Simulation summary

We ran DFT (r2SCAN) on Mn<sub>2</sub>Ru<sub>4</sub>Al<sub>3</sub>In<sub>3</sub> intermetallic (I4/mmm) (fixed Mn<sub>2</sub>Fe<sub>4</sub>Al<sub>3</sub>In<sub>3</sub> cell) (remark: doubtful: two programs disagree under PBEsol) and found that its mean nearest-neighbour distance is 2.673 Å and its mean bond length between the Ru site and its 12 nearest neighbours is 2.731 Å.

When Al2BP3 (I-4m2) (+4.5% shear strain between [001] and [110]) is calculated with DFT (r2SCAN), the mean nearest-neighbour distance is 2.191 Å, the distance from aluminum to the closest atom in its first coordination shell is 2.302 Å and the longest center-to-vertex distance in the Al coordination polyhedron is 2.345 Å.